First-principles data

Crystal & Symmetry & Method & Result \\
\hline
LaRhZn$_{11}$ & C2/m, #12 & DFT (r2SCAN) & Zn 3d PDOS per atom integrated over occupied states 10; occupied Zn 3d band centre relative to E$_{F}$ -7.60 eV \\
Cr$_{2}$Ir$_{5}$Mo & Fmm2, #42 & DFT (r2SCAN) & Mo 4d PDOS per atom integrated over occupied states 5.2; occupied Mo 4d band centre relative to E$_{F}$ -3.52 eV; Cr 3d PDOS per atom integrated over occupied states 5.0; occupied Cr 3d band centre relative to E$_{F}$ -2.50 eV; Ir 5d PDOS per atom integrated over occupied states 7.8; occupied Ir 5d band centre relative to E$_{F}$ -3.88 eV \\
C10H6Cu3N16O4 & P21/c & r²SCAN+rVV10 & N 2p PDOS per atom integrated over occupied states 3.2; N 2p-band center vs. VBM (occupied states) -5.25 eV; H 1s PDOS per atom integrated over occupied states 0.6; H 1s-band center vs. VBM (occupied states) -6.77 eV \\
Sb$_{3}$Se$_{2}$Te$_{2}$ & C2/m, #12 & r²SCAN+rVV10 & Sb 5s PDOS per atom integrated over occupied states 1.9; occupied Sb 5s band centre relative to E$_{F}$ -9.36 eV; Sb 5p PDOS per atom integrated over occupied states 2.7; Te 5s PDOS per atom integrated over occupied states 1.9; occupied Te 5s band centre relative to E$_{F}$ -11.85 eV; Te 5p PDOS per atom integrated over occupied states 4.2 \\
La10RuAl3 & P63/mmc & DFT (r2SCAN) & Al 3p PDOS per atom integrated over occupied states 2.0; occupied Al 3p band centre relative to E$_{F}$ -1.43 eV \\
Ce$_{2}$Fe$_{17}$N$_{3}$ & R$\bar{3}$m, #166 & DFT (r2SCAN) & N 2p PDOS per atom integrated over occupied states 4.2; occupied N 2p band centre relative to E$_{F}$ -5.26 eV \\
BaPa(PO4)2 & C2/c & DFT (r2SCAN) & P 3p PDOS per atom integrated over occupied states 1.0; P 3p-band center vs. VBM (occupied states) -8.25 eV; O 2p PDOS per atom integrated over occupied states 4.9; O 2p-band center vs. VBM (occupied states) -5.85 eV \\
Ge$_{2}$Ni$_{4}$Sc & P4$_{2}$/mnm, #136 & DFT (r2SCAN) & Sc 3d PDOS per atom integrated over occupied states 1.9; occupied Sc 3d band centre relative to E$_{F}$ -2.37 eV; Ni 3d PDOS per atom integrated over occupied states 8.9; occupied Ni 3d band centre relative to E$_{F}$ -2.08 eV; Ge 4s PDOS per atom integrated over occupied states 1.4; occupied Ge 4s band centre relative to E$_{F}$ -9.74 eV \\
Li$_{3}$Mn$_{3}$O$_{8}$Ti & P$\bar{1}$, #2 & r²SCAN+U & Mn 3d PDOS per atom integrated over occupied states 4.9; Mn 3d-band center vs. VBM (occupied states) -3.79 eV; Ti 3d PDOS per atom integrated over occupied states 1.9; Ti 3d-band center vs. VBM (occupied states) -4.15 eV; O 2p PDOS per atom integrated over occupied states 5.1; O 2p-band center vs. VBM (occupied states) -3.40 eV \\
SSc$_{4}$Se$_{2}$Si & P2/m, #10 & DFT (r2SCAN) & S 3p PDOS per atom integrated over occupied states 4.8; occupied S 3p band centre relative to E$_{F}$ -5.39 eV \\
NaPb2ScO6 & R3 & DFT (r2SCAN) & O 2p PDOS per atom integrated over occupied states 4.9; O 2p-band center vs. VBM (occupied states) -1.46 eV \\
BaPb$_{6}$Rh$_{3}$ & Cmcm, #63 & DFT (r2SCAN) & Ba 5p PDOS per atom integrated over occupied states 5.9; occupied Ba 5p band centre relative to E$_{F}$ -14.40 eV; Rh 4d PDOS per atom integrated over occupied states 8.5; occupied Rh 4d band centre relative to E$_{F}$ -2.36 eV; Pb 6s PDOS per atom integrated over occupied states 1.6; occupied Pb 6s band centre relative to E$_{F}$ -8.76 eV \\
As$_{2}$Pt$_{3}$ & Ibam, #72 & DFT (r2SCAN) & Pt 5d PDOS per atom integrated over occupied states 8.8; occupied Pt 5d band centre relative to E$_{F}$ -3.65 eV; As 4s PDOS per atom integrated over occupied states 1.7; occupied As 4s band centre relative to E$_{F}$ -11.68 eV; As 4p PDOS per atom integrated over occupied states 3.3; occupied As 4p band centre relative to E$_{F}$ -4.82 eV \\
CuGeP$_{3}$Si & Cm, #8 & DFT (r2SCAN) & P 3p PDOS per atom integrated over occupied states 3.8; occupied P 3p band centre relative to E$_{F}$ -4.74 eV \\
Y11In6Ge4 & I4/mmm & DFT (r2SCAN) & Ge 4s PDOS per atom integrated over occupied states 1.4; occupied Ge 4s band centre relative to E$_{F}$ -8.16 eV; Ge 4p PDOS per atom integrated over occupied states 3.2; occupied Ge 4p band centre relative to E$_{F}$ -1.91 eV \\
Ca$_{2}$Ni$_{3}$PtSb$_{4}$ & P$\bar{4}$m2, #115 & DFT (r2SCAN) & Sb 5p PDOS per atom integrated over occupied states 3.8; occupied Sb 5p band centre relative to E$_{F}$ -3.79 eV \\
Ag$_{4}$BiF$_{10}$ & I4/m, #87 & DFT (r2SCAN) & Ag 4d PDOS per atom integrated over occupied states 9.5; occupied Ag 4d band centre relative to E$_{F}$ -1.97 eV; Bi 6s PDOS per atom integrated over occupied states 1.9; occupied Bi 6s band centre relative to E$_{F}$ -7.37 eV; Bi 6p PDOS per atom integrated over occupied states 0.9; occupied Bi 6p band centre relative to E$_{F}$ -4.48 eV \\
cesium tetrachloromercurate (Cs$_{2}$HgCl$_{4}$) & Pnma, #62 & r²SCAN+rVV10 & Cs 5p PDOS per atom integrated over occupied states 6.0; Cs 5p-band center vs. VBM (occupied states) -6.27 eV; Hg 5d PDOS per atom integrated over occupied states 10; Hg 5d-band center vs. VBM (occupied states) -5.20 eV; Cl 3p PDOS per atom integrated over occupied states 5.7; Cl 3p-band center vs. VBM (occupied states) -1.14 eV \\
In$_{2}$La$_{2}$Sn & C2/m, #12 & DFT (r2SCAN) & In 5p PDOS per atom integrated over occupied states 2.1; occupied In 5p band centre relative to E$_{F}$ -2.07 eV; Sn 5s PDOS per atom integrated over occupied states 1.3; occupied Sn 5s band centre relative to E$_{F}$ -7.69 eV; Sn 5p PDOS per atom integrated over occupied states 2.7; occupied Sn 5p band centre relative to E$_{F}$ -2.57 eV \\
CuGa$_{3}$Sr$_{4}$ & Pmm2, #25 & DFT (r2SCAN) & Cu 3d PDOS per atom integrated over occupied states 9.8; occupied Cu 3d band centre relative to E$_{F}$ -3.00 eV; Ga 4s PDOS per atom integrated over occupied states 1.4; occupied Ga 4s band centre relative to E$_{F}$ -5.95 eV; Ga 4p PDOS per atom integrated over occupied states 3.0; occupied Ga 4p band centre relative to E$_{F}$ -1.49 eV \\
B$_{10}$CaGd$_{2}$O$_{19}$ & C2, #5 & DFT (r2SCAN) & Gd 5d PDOS per atom integrated over occupied states 1.1; Gd 5d-band center vs. VBM (occupied states) -2.83 eV; Gd 4f PDOS per atom integrated over occupied states 7.1; Gd 4f-band center vs. VBM (occupied states) -2.83 eV; B 2p PDOS per atom integrated over occupied states 1.1; B 2p-band center vs. VBM (occupied states) -5.26 eV \\
CsPb2F7 & Cmmm & DFT (r2SCAN) & F 2p PDOS per atom integrated over occupied states 5.6; occupied F 2p band centre relative to E$_{F}$ -3.88 eV \\
AuCTi$_{2}$V & P4/mmm, #123 & DFT (r2SCAN) & Ti 3d PDOS per atom integrated over occupied states 2.8; occupied Ti 3d band centre relative to E$_{F}$ -2.22 eV; V 3d PDOS per atom integrated over occupied states 3.8; occupied V 3d band centre relative to E$_{F}$ -1.88 eV; Au 5d PDOS per atom integrated over occupied states 9.5; occupied Au 5d band centre relative to E$_{F}$ -5.06 eV \\
BaCr$_{2}$O$_{12}$Se$_{4}$ & P$\bar{1}$, #2 & r²SCAN+U & O 2p PDOS per atom integrated over occupied states 4.9; O 2p-band center vs. VBM (occupied states) -3.23 eV \\